When Mo(110) deposited on Ti-ended PbTiO₃(100) (tetragonal perovskite structure) is calculated with r2SCAN+rVV10 with HSE06 band edges, the Schottky barrier height for electrons is 0.40 eV.

When the Ge(111)/NbAu₂ interface is calculated with r2SCAN with HSE06 band edges (remark: this method failed its lab check), the Schottky barrier height for electrons is 0.57 eV and the Schottky barrier height for holes is 0.08 eV.

When rhombohedral FeBO₃(0001) covered by TiSi₂(001) [Fddd] is calculated with r2SCAN+rVV10 with HSE06 band edges (remark: this method failed a lab check: a barrier's change between two metals on one substrate), the Schottky barrier height for electrons is 0.97 eV and the Schottky barrier height for holes is 2.76 eV.

When monolayer MoS₂/HfN(100) is calculated with r2SCAN+rVV10 with HSE06 band edges (remark: this method failed a lab check: a barrier's change between two contacts, against spectra), the Schottky barrier height for electrons is 0.335 eV and the Schottky barrier height for holes is 1.743 eV.

When the Si(110)/TaNi₃ interface is calculated with r2SCAN with HSE06 band edges (remark: this method failed its lab check), the Schottky barrier height for electrons is 0.51 eV and the Schottky barrier height for holes is 0.61 eV.

When cubic CrN(100) covered by cubic ScAl₃(100) is calculated with r2SCAN+rVV10 with HSE06 band edges (remark: this method failed a lab check: a barrier's change between two metals on one substrate), the Schottky barrier height for electrons is 0.27 eV and the Schottky barrier height for holes is 1.35 eV.

We ran r2SCAN+rVV10 with HSE06 band edges on trigonal ZrS₂(0001) covered by hexagonal WC(11-20) (remark: this method failed a lab check: a barrier's change between two metals on one substrate) and found that its Schottky barrier height for electrons is 0.20 eV and its Schottky barrier height for holes is 1.47 eV.

When AuGa2 on 4H-SiC(000-1) is calculated with r2SCAN with HSE06 band edges (remark: this method failed its lab check), the Schottky barrier height for electrons is 2.33 eV and the Schottky barrier height for holes is 0.80 eV.

We ran r2SCAN with HSE06 band edges on VSi2 on Si(001), with segregated Sb (remark: this method failed its lab check) and found that its Schottky barrier height for electrons is 0.54 eV and its Schottky barrier height for holes is 0.58 eV.

When V(110) deposited on HfO₂(101) (tetragonal zirconia structure) is calculated with r2SCAN+rVV10 with HSE06 band edges, the Schottky barrier height for electrons is 1.99 eV.

When monolayer MoSSe (S side down)/MoSi₂(110) is calculated with r2SCAN+rVV10 with HSE06 band edges (remark: this method failed a lab check: a barrier's change between two contacts, against spectra), the Schottky barrier height for electrons is 0.391 eV and the Schottky barrier height for holes is 1.556 eV.

When interstitial hydrogen impurity at the interface between Au(001) and β-Ga₂O₃(100) (incorporated dose: 2.83x10^14 at/cm2) is calculated with DFT-r2SCAN (remark: a lone dopant may differ; an idealized interface; this method failed its lab check on Si and Ge), the electron Schottky barrier height is 0.34 eV and the hole Schottky barrier height is 2.69 eV.